Computed values

Compound	Space group	Case	Functional	Remark	Result
SiH2I2* → SiH2I* + I* on Si-terminated C54-TiSi2(111) with preadsorbed CH3CH(CH3)O at 4.4 nm⁻²	-	cell cross-section 1.36 nm^2	rev-vdW-DF2	this method missed its lab check on clean surfaces' barriers; the surface itself rearranges; the layer rearranges into a lower form than its reference; an adsorbed state may be short-lived; the layer has a lower arrangement that the search missed; counts from the reactant's rearranged layer; the top may be too high, as its layer is in a higher form than the reactant's; the search may have missed a lower arrangement of the layer; getting through the layer probably has a higher barrier; no saddle, and the path may rise further	barrier along the proposed path, relative to the adsorbed reactant 1.23 eV
hydroxylated (010) surface of β-Ga2O3 with OH densities of 5.8 nm⁻² (terminal) and 5.8 nm⁻² (bridging)	-	C atom (in C2H5Ga; bonded to 2 H, C and Ga) of the adsorbed product of the step O-H* + O-GaEt2* → (O)2GaEt* + C2H6 (earlier: GaEt3 binds at O-H and loses Et as C2H6), coverage = 0.73/nm2	HSE06 ΔSCF on r²SCAN+rVV10 geometries	not checked against measurements; the product may have lower forms	C 1s core-level shift vs. C bonded to 2 H, C and Ga in gas-phase GaEt3 -0.88 eV
aqueous H2O2/F⁻ oxidation of the edge SiH2-Si bond on an H-terminated Si10 cage representing Si(100)	-	microsolvated by 3 additional waters, 1 M etchant with its components preassociated, oxidation via a stepwise route	ωB97M-V/SMD//B3LYP-D4	this method missed its lab check	electronic energy of the reactant complex relative to the isolated reactants -24.9 kJ/mol; electronic energy change from the isolated reactants to the first TS (silicon–oxygen bond formation and 2 hydrogen transfers) 37.7 kJ/mol; electronic energy ΔE of the addition intermediate referenced to the free reactants 20.1 kJ/mol; SCF energy of TS2 relative to the separated reactants, Si-O bond making, Si-Si and O-O bond rupture with H transfer 48.4 kJ/mol; electronic energy of the product complex relative to the isolated reactants -517.1 kJ/mol
alpha-phase Al2O3 with a clean exposed (0001) plane	-	ordered monolayer of the carboxylic acid C8H8O2 (R-COOH → RCOO* + H*, R = benzyl, H* on a surface anion), 2-molecule cell, 5.11 molecules/nm²	rev-vdW-DF2	this kind of calculation missed its lab check; such tilts were far too large; includes a rearrangement of the surface	mean polar angle of the tail axes w.r.t. the surface normal 22.5 degrees
reaction Ti(CH3)2(Cp)* → Ti(CH3)(Cp)* + CH3* on Si-terminated TiSi(210) (axes b < c < a)	-	-	harmonic transition-state theory on RPBE//rev-vdW-DF2	-	log10(k1/s⁻¹), forward step, T = 200 °C 6.7; log10(k1/s⁻¹), forward step, T = 300 °C 7.8; log10(k1/s⁻¹), forward step, T = 400 °C 8.6; log10 of the reverse rate constant in s⁻¹ at 300 °C, per site at unit coverages 5.5
clean Si(001)-2×1	-	band of the bend of SiH bonded to three Si (2 modes per cell) at the reacting site after the step SnH4(g) → SnH3* + H* (at neighbouring atoms of two dimers in one row (bare Si and bare Ge)), 2.4 nm² cell	DFT (PBEsol)	the product may have lower forms	intensity-weighted harmonic frequency ΣI_iω_i/ΣI_i 570 1/cm
hydrolytic cleavage of the Si-O linkage of Si(CH2CH2CF3)(OH)2-OSiH3 in neutral water (cluster model, low-k film or silane monolayer)	-	extra explicit H2O: 3, medium: pure water, mechanism: associative	r²SCAN-D4/SMD//B3LYP-D4	this method missed its lab check	free energy of the pre-reaction complex with respect to the isolated reactants at 25 °C 5.7 kJ/mol; G_rel of the intermediate (adduct, 25 °C, separated reactants as reference) 89.8 kJ/mol; G_rel of the product complex (25 °C, reference: infinitely separated reactants) 21.1 kJ/mol
amorphous In-Zn oxide (In:Zn = 1:5)	-	O atom (neighbours Zn at 1.97 Å (which has 4 O), In at 2.07 Å (5 O), Zn at 2.08 Å (5 O)), defect-free, quenched sample 6, 1 eV broadening, energy scale calibrated to ZnO's measured peak	LAK with a full core hole on r²SCAN geometries	not checked against measurements; a learned potential made the glass	O K-edge XAS peak cross-section (1st of 3 peaks) 0.91 Mb; peak absorption cross section at the oxygen K edge (2nd peak out of 3) 0.74 Mb; O K-edge NEXAFS cross section at the 3rd of 3 maxima 0.35 Mb
HfO2	Pca21	interstitial O next to interstitial O, charge +1, spin 1/2, about C1 symmetry, nucleus: O with 1 O at 1.43 Å and 3 Hf at 2.08 to 2.73 Å, part of the defect, 3.19 Å from the atom with the most spin	HSE06 hybrid DFT	this charge is never the stable one; the electron may be partly the host's own	isotropic ¹⁷O hyperfine constant A_iso -4.10 MHz; anisotropic part b of the ¹⁷O hyperfine interaction (A∥ = a_iso + 2b) -5.55 MHz; ¹⁷O CQ -17.3 MHz; asymmetry parameter η 0.21; ∫(ρ↑ − ρ↓) dV over the atom's Voronoi cell 0.028 electrons; local s-channel spin population (PAW-sphere projection) 0.001 electrons
Pt	Fm-3m, cubic	substitutional Re (Pt site) at the 1/2⟨110⟩ dislocation of 60° character, b = 1/2⟨110⟩, line direction ⟨110⟩, slip plane (111), defect spacing of 8.3 Å along the line	DFT (PBEsol)	the same calculation in r2SCAN missed its lab check in other metals; only the best place tried, as it's hardly bound or is repelled	defect–dislocation interaction energy, with attraction counted as positive -0.02 eV
ordered AlSb0.5As0.5	P-4m2, tetragonal	N interstitial defect (N_{i}), ordered alloy, under the most favorable growth conditions for the defect, Δμ_N = -2.87 eV relative to the elemental phase	r²SCAN+rVV10 with HSE06 band edges	a lower state may be missing; not checked against measurements	formation energy in the +1 charge state with the Fermi level at the valence band maximum 3.52 eV; formation energy in the 0 charge state with the Fermi level at the valence band maximum 3.87 eV; formation energy in the -1 charge state with the Fermi level at the valence band maximum 5.37 eV; formation energy in the -2 charge state with the Fermi level at the valence band maximum 5.73 eV; formation energy in the -3 charge state with the Fermi level at the valence band maximum 6.83 eV; defect formation energy at mid-gap 3.87 eV
a-InGaZnO (In:Ga:Zn = 1:3:6)	-	O atom (bonded to 2 Ga and 1 Zn; 3.45 Å from the defect) at interstitial H (charge -1; as H on metal; nearest metals Zn at 1.6 Å, In at 2.2 Å, Zn at 2.6 Å, Ga at 2.7 Å and Ga at 3.1 Å)	LAK on r²SCAN geometries	such values missed their lab check; a learned potential made the glass; usually not the lowest form at this charge; includes a lasting rearrangement of the glass	¹⁷O NMR quadrupolar coupling parameter C_Q 4.52 MHz
SiO2 (amorphous, surface OH: 4.1 nm⁻²)	-	band of the Si-O stretch of OH bonded to Si (one mode per cell) at the reacting site after the step O-H* + SiMe3Cl → O-SiMe2Cl* + CH4, supercell cross-section 1.5 nm²	DFT (PBEsol)	one small patch, and a learned potential made the glass; the product may have lower forms	⟨d⟩ of the stretching bonds 1.638 Å
zinc-blende GaAs	F-43m	As on Ga's site next to interstitial H, charge 0, spin 1/2, about C3v symmetry, nucleus: As with 3 Ga at 2.43 Å, 4.06 Å from the atom with the most spin	DD-PBE0 on HSE06 geometries	this charge is never the stable one; rough, as it's sensitive to the k-mesh	quadrupole coupling constant e²qQ/h of ⁷⁵As -28.9 MHz
surface reaction HCOOH_ads → COOH_ads + H_ads on Mo(321) with 9.0 × 10¹⁴ cm⁻² of preadsorbed CO	-	cell cross-section 1.11 nm^2	rev-vdW-DF2	the layer has a lower arrangement that the search missed; the layer rearranges into a higher form than its reference, and a lower one may exist; the search may have missed a lower arrangement of the layer	stretched C-H bond length in the TS geometry (bond breaking) 1.37 Å; imaginary frequency of the transition state (magnitude, rigid slab) 229 1/cm; net adsorbate charge at the transition state from Bader analysis -0.64 e; ΔZPE‡ (forward) -0.12 eV
monoclinic ZrO2	P21/c, monoclinic	Zr-site Ag (AgZr), q = -2, S = 1/2, approximately C1 symmetry	PBEsol on HSE06 geometries	-	total spin population on the Ag atoms 0.44 electrons; total spin population on the O atoms 0.53 electrons; total spin population on the Zr atoms 0.03 electrons